First-principles data

With DD-PBE0 on HSE06 geometries, we obtain for Al-site Os in wurtzite aluminium nitride (charge +2, spin 1/2, about Cs symmetry, nucleus: Al with 4 N at 1.87 to 1.95 Å, 3.25 Å from the atom with the most spin, mean of 2 alike) (remark: the isotropic part lacks core polarization) an isotropic ²⁷Al hyperfine coupling a of 6.37 MHz and an axial ²⁷Al hyperfine coupling b (A∥ = a + 2b) of 1.99 MHz.

Calculations on Al-site Si adjacent to a native O interstitial in alpha-aluminum(III) oxide (charge 0, spin 1/2, about C1 symmetry, nucleus: Al with 7 O at 1.87 to 2.15 Å, 1.87 Å from the atom with the most spin) with r2SCAN on HSE06 geometries (remark: this charge is never the stable one; the isotropic part lacks core polarization) yield an isotropic ²⁷Al hyperfine coupling a of -26.4 MHz and an axial ²⁷Al hyperfine coupling b (A∥ = a + 2b) of 0.79 MHz.